1. InAl₅Sb₆ [No. 6]: HSE06@PBE calculated E_gap 1.59 eV
2. CrPd₃Cu₃, (0001)-oriented film, about 11 Å thick (on the ordered crystal's own axes), with Mn for the outermost Cr: HSE calculated E_gap 0.00 eV
3. Ba₂Ti₃Se₈ [No. 12]: sX-LDA calculated E_gap 1.05 eV
4. IrRh₂Zn (100) [No. 119], 5.7 Å film: HSE calculated E_gap 0.00 eV
5. Cu₁₁Al (10-10) [No. 189], 11.4 Å film: GGA-PBEsol calculated E_gap 0.00 eV
6. MgMnCu2S4 [I-42m], (100) surface, 8.0 Å film: HSE calculated E_gap 0.41 eV
7. CaZrP [P4/nmm], (100) surface, 10.3 Å film: HSE calculated E_gap 0.00 eV
8. Nb₄CuGaC₂ (11-20) [No. 187], 7.8 Å film: GGA-PBEsol calculated E_gap 0.00 eV